Formula	Case	Theory	Remark	Average bond length d_avg in cation layer 1 counted from the side where the vacuum level is higher [Å]	Average bond length d_avg in cation layer 2 counted from the side where the vacuum level is higher [Å]	Average bond length d_avg in cation layer 3 counted from the side where the vacuum level is higher [Å]	Average bond length d_avg in cation layer 4 counted from the side where the vacuum level is higher [Å]	Average bond length d_avg in cation layer 5 counted from the side where the vacuum level is higher [Å]	Average bond length d_avg in cation layer 6 counted from the side where the vacuum level is higher [Å]
freestanding (010)-oriented antipolar Pbca Hf0.5Zr0.5O2 thin film with a thickness of 6 cation layers	indexed on a 10.0 × 5.2 × 5.1 Å cell, Hf and Zr in alternate planes, with 2 HF taken up on each face per 51 Å² cell	r²SCAN+rVV10	not checked against measurements; sensitive to the arrangement of H	2.103	2.139	2.141	2.141	2.139	2.104